DFT results

| Crystal | Case | Method | Remark | Result |
|---|---|---|---|---|
| a-Ga₂O₃ | O atom (bonded to 3 Ga; 3.99 Å from the defect) at an O vacancy holding one H (charge +1; as H on metal; the missing O was bonded to 3 Ga; nearest metals Ga at 1.7 Å, Ga at 1.9 Å, Ga at 2.3 Å, Ga at 3.0 Å and Ga at 3.7 Å) | r²SCAN | such values missed their lab check; a learned potential made the glass | ¹⁷O quadrupole coupling C_Q (eQV_zz/h) 4.13 MHz; quadrupolar asymmetry parameter η_Q 0.44 |
| amorphous In-Ga oxide (In:Ga = 1:2) | O atom (bonded to 2 In and 1 Ga at 1.84 to 2.28 Å), defect-free, quenched sample 6 | LAK on r²SCAN geometries | such values missed their lab check; a learned potential made the glass | ¹⁷O quadrupole coupling C_Q (eQV_zz/h) 4.63 MHz |
| a-In-Ga-O (cation ratio In:Ga = 1:1) | O atom (bonded to 5 In; 3.00 Å from the defect) at an O vacancy (charge +2; the missing O was bonded to 4 In; nearest metals In at 2.1 Å, In at 2.2 Å, In at 2.2 Å, In at 2.2 Å and Ga at 3.4 Å) | r²SCAN | such values missed their lab check; a learned potential made the glass | ¹⁷O quadrupole coupling C_Q (eQV_zz/h) 1.31 MHz; quadrupolar asymmetry parameter η_Q 0.32 |
| amorphous In-Ga-Zn oxide (In:Ga:Zn = 1:3:6) | O atom (bonded to 1 In, 1 Ga and 1 Zn; 3.14 Å from the defect) at an O vacancy with one H 2.4 Å away (charge -1; as H on metal; the missing O was bonded to 2 In, 1 Ga and 1 Zn; the metals nearest to the vacant site are In at 1.7 Å, Ga at 1.9 Å, Zn at 2.3 Å, In at 2.6 Å and Zn at 3.4 Å) | r²SCAN | such values missed their lab check; a learned potential made the glass; it may ionize in a larger cell; metals trap two of the electrons, and in HSE06 such forms are almost never as stable as charge +1 | ¹⁷O quadrupole coupling C_Q (eQV_zz/h) 6.13 MHz; quadrupolar asymmetry parameter η_Q 0.51 |